DFT results

PoCl (space group C2/m) | HISS | calculated minimum direct band gap 1.303 eV
Al3VO4Cl4 (space group Fmm2) | r²SCAN+D3(BJ) | volume 15.1 Å³ per atom
ordered Sn0.4Si0.6 (space group Imm2), under 1.5 GPa | PET-OMAD-S (machine-learned potential) | minimum optical phonon frequency ω_min at the Γ point (imaginary modes negative) 36.05 cm⁻¹
GaSbSe4 (space group P-42c), on the lattice of GaPSe4 | r2SCAN | calculated minimum direct band gap 1.518 eV
MgPtPdGe (space group Pmmm) | r2SCAN | N(E) within ~0.2 eV of EF 0.426 states/eV per atom | mean Fermi speed 6.696 10⁵ m/s | direction-averaged ωp 6.789 eV | bulk resistivity × MFP, directional mean 9.676 10⁻¹⁶ Ω m²
In4S2TeSe3 (space group P1) | PBEsol | highest Γ-point phonon frequency of the simulation cell 329.2 cm⁻¹ | energy of mixing ΔE_mix (reference states: In2STe2 and In2SSe2, both in space group Imm2) 4.168 meV/atom
PbSn5Te6 (space group C2/m) | HSEsol | volume 31.4 Å³ per atom
RuIr2 (space group I4/mmm) | MS0 | N(E) within ~0.2 eV of EF 0.763 states/eV per atom | mean Fermi speed 6.978 10⁵ m/s